1. clean Ru(0001) surface, reaction Ru(EtCp)(dmpd) → C14H19Ru* + H* (by C-H scission; Ru(EtCp)(dmpd) = (2,4-dimethylpentadienyl)(ethylcyclopentadienyl)ruthenium) at a full inhibitor layer of butanethiol (bound by BuSH → C4H9S* + ½ H2; 5.7 per nm²), 10 Pa gas pressure, 1.57 nm² cell: transition-state theory on rev-vdW-DF2//r2SCAN+rVV10 (remark: not checked against measurements; a surface atom is drawn up, over an unknown barrier; from a constrained structure, not a true saddle; the final products' energy is unknown; with estimated vibrations) log10 of the net rate per site in s⁻¹, ignoring competing reactions (150 °C) -59.4, log10 of the net rate per site in s⁻¹, ignoring competing reactions (250 °C) -48.3, log10 of the net rate per site in s⁻¹, ignoring competing reactions (350 °C) -40.6
2. amorphous SiO2 with 4.1 OH per nm², reaction O-H* + AlMe3 → O-AlMe2* + CH4 (AlMe3 = trimethylaluminium) at a full inhibitor layer of (dimethylamino)trimethylsilane (bound by SiMe3(NMe2) + H* → SiC3H9* + C2H7N; 2.8 per nm²), less one molecule per cell,, 1.45 nm² cell, gas at 10 Pa: transition-state theory on optB88-vdW//r2SCAN+rVV10 (remark: not checked against measurements; one patch of a glass that a learned potential made; the slab has a lower form; with estimated vibrations) log10 of the net rate per site in s⁻¹, ignoring competing reactions (150 °C) 1.9, log10 of the net rate per site in s⁻¹, ignoring competing reactions (250 °C) 1.2, log10 of the net rate per site in s⁻¹, ignoring competing reactions (350 °C) 0.7
3. amorphous Si3N4 slab terminated by F (4.3 per nm²) and NH (4.3 per nm²), reaction N-H* + MoCl5 → N-MoCl4* + HCl, 10 Pa gas pressure, 1.16 nm² cell: transition-state theory on r2SCAN+rVV10 (remark: this method missed its lab check on sticking probabilities; its edge-sharing tetrahedra may be unusually reactive; one patch of a glass that a learned potential made; the slab has a lower form) log10 of the net rate per site in s⁻¹, ignoring competing reactions (150 °C) 0.8, log10 of the net rate per site in s⁻¹, ignoring competing reactions (250 °C) 0.5, log10 of the net rate per site in s⁻¹, ignoring competing reactions (350 °C) 0.3, log10 of the net rate per site in s⁻¹, ignoring competing reactions (450 °C) 0.2
4. amorphous HfO2 surface with an OH density of 6.7 nm⁻², reaction [C4H9S]* + HfCp2Cl2 → Cl* + [C4H9S]Hf(C5H5)2Cl (HfCp2Cl2 = dichlorobis(cyclopentadienyl)hafnium) at a full inhibitor layer of butanethiol (bound by BuSH + OH* → C4H9S* + H2O; 3.3 per nm²), less one molecule per cell,, 10 Pa gas pressure, 1.19 nm² cell: transition-state theory on r2SCAN+rVV10 (remark: not checked against measurements; from a constrained structure, not a true saddle; in the adsorbed product the ligand only bridges to the surface; one patch of a glass that a learned potential made; the constraint may raise the top; the products lie above the transition state; with estimated vibrations) log10 of the net rate per site in s⁻¹, ignoring competing reactions (150 °C) -2.7, log10 of the net rate per site in s⁻¹, ignoring competing reactions (250 °C) -2.3, log10 of the net rate per site in s⁻¹, ignoring competing reactions (350 °C) -1.9
5. amorphous Al2O3 surface with an OH density of 7.2 nm⁻², reaction Mo(CO)6 → Mo(CO)5* + CO at a full inhibitor layer of butanoic acid (bound by nPrCOOH + OH* → C4H7O2* + H2O; 4.5 per nm²), 10 Pa gas pressure, 1.11 nm² cell: transition-state theory on r2SCAN+rVV10 (remark: not checked against measurements; a surface atom is drawn up, over an unknown barrier; from a constrained structure, not a true saddle; one patch of a glass that a learned potential made; the final products' energy is unknown; the slab has a lower form; with estimated vibrations) log10 of the net rate per site in s⁻¹, ignoring competing reactions (150 °C) -54.5, log10 of the net rate per site in s⁻¹, ignoring competing reactions (250 °C) -44.2, log10 of the net rate per site in s⁻¹, ignoring competing reactions (350 °C) -37.1